Q: What does PBEsol on r2SCAN+rVV10 geometries give for a freestanding ZrO2 membrane with (001) faces and 6 cation layers, derived from the antipolar orthorhombic Pbca polymorph (Miller indices referred to the 10.1 × 5.3 × 5.1 Å cell, unpassivated, 1 Ti_Zr per 53 Å² surface cell, dopants in the outermost cation layer) (remark: not checked against measurements)?
A: The doping reaction energy (reactant: rutile TiO2, by-product: monoclinic ZrO2) is -0.429 eV per Ti and the E_vac offset change vs. undoped film (dopant-side face − far face) is 0.17 eV.